DFT results

| Formula | Space group | Case | lab value | Functional | Remark | Result |
|---|---|---|---|---|---|---|
| BaYLiTe3 | Cmcm | - | - | PET-OMAD-S (machine-learned potential) | - | shear modulus (Hill average) 18.68 GPa; Young's modulus (Hill average) 47.51 GPa; Poisson's ratio (Hill average) 0.272; longitudinal speed of sound in a polycrystal 3.292 km/s; transverse speed of sound in a polycrystal 1.843 km/s; elastic Debye temperature 194.4 K |
| tetragonal PdPt6Fe | P4/mmm | - | - | MACE-MPA-0 (machine-learned potential) | - | lowest optical phonon at the zone centre (negative if imaginary) 79.38 cm⁻¹ |
| rhombohedral ZnHg3STe3 | R3m | - | - | HSE06 | - | energy of formation -0.3 eV per atom |
| tetragonal NbHf4C4 | I4/m | under biaxial strain of -1% in the (001) plane | - | PET-MAD-S 1.6 (machine-learned potential) | - | volume 13 Å³ per atom |
| LaCu2Si | Cmcm | - | - | vdW-DF3-opt2 | - | density of states within about 0.2 eV of the Fermi level 0.547 states/eV per atom |
| rhombohedral CdHfO3 (cadmium hafnate) | R-3 | at the lattice parameters of CaHfO3 | - | LDA | doubtful | hole mass (harmonic mean over directions) 1.240 m_e |
| monoclinic Ca3SrSiGe | Pm | - | - | r²SCAN | - | volume 29 Å³ per atom |
| FeNi4Zn3 | P4/mmm | +1% biaxial strain in the (001) plane | - | r²SCAN | - | net moment 0.5 μB per atom |
| trigonal SrTa2O6 (strontium metatantalate) | P-31m | under biaxial strain of -1.2% in the (10-10) plane | - | HSE06 | doubtful | hole mass (harmonic mean over directions) 1.228 m_e |
| cubic IrMnHfGe | F-43m | - | - | HISS | - | lowest optical phonon at the zone centre (negative if imaginary) 176.7 cm⁻¹ |
| orthorhombic MnCrAs2 | Pmn2_1 | - | - | PBEsol | - | lowest optical phonon at the zone centre (negative if imaginary) 130.9 cm⁻¹ |
| P2O3 | Cmc21 | - | P4O6 (P21/m): formation enthalpy = -1640.1 kJ/mol (298 K) | r²SCAN | - | energy of formation -1.6 eV per atom |
| tetragonal NiFe2Mn | P4/mmm | - | - | MACE-MPA-0 (machine-learned potential) | - | volume 11 Å³ per atom |
| Nb2V2PdIn | Cmm2 | - | - | PBEsol | - | calculated band gap 0.0 eV |
| rhombohedral Cd4SnTe5 | R3m | - | - | r²SCAN | - | energy of formation -0.4 eV per atom |
| cubic InCuPdTa | F-43m | - | - | PET-OMat-S (machine-learned potential) | - | shear modulus (Hill average) 31.74 GPa; Young's modulus (Hill average) 88.96 GPa; elastic constant C11 160.9 GPa; elastic constant C12 145.0 GPa; elastic constant C44 72.05 GPa; Poisson's ratio (Hill average) 0.401 |